First-principles data

Task: estimate the DFT-PBEsol result for MoNb (space group R3̄m).
Answer: E_form 0.27 eV atom⁻¹

Q: What does PET-MAD-S 1.6 (machine-learned potential) give for AgAlF₁₂Pt₂ (space group P1̄) (remark: without LO-TO splitting)?
A: The highest-frequency Γ mode without LO–TO splitting is 631 cm⁻¹.